[PBE+D3(BJ)] orthorhombic Au₂Hg₆S₃O [#25]: volume = 22.7 Å³ per atom